Crystal	Functional	Remark	Result
dissociation of adsorbed NHN into adsorbed N2 and H on Ru(10-11)	harmonic transition-state theory on optB88-vdW//rev-vdW-DF2	the same calculation in rev-vdW-DF2 missed its lab check on barriers	base-10 logarithm of the forward reaction rate constant in s⁻¹ at 200 °C 5.7; base-10 logarithm of the forward reaction rate constant in s⁻¹ at 300 °C 7.0; base-10 logarithm of the forward reaction rate constant in s⁻¹ at 400 °C 8.0; log10 of the backward rate constant in site⁻¹ s⁻¹ at 300 °C and unit coverages 3.1
elementary step *MoCl4 + *BH2 → *MoCl3 + *BH2Cl on the Mo(110) surface	harmonic transition-state theory on rev-vdW-DF2	this method missed its lab check on barriers; only an estimate, as no saddle converged	lg(k_f/s⁻¹) at 200 °C, site-normalised, unit coverages -0.1; lg(k_f/s⁻¹) at 300 °C, site-normalised, unit coverages 2.2; lg(k_f/s⁻¹) at 400 °C, site-normalised, unit coverages 3.8; log10 of the backward rate constant in site⁻¹ s⁻¹ at 300 °C and unit coverages 13.1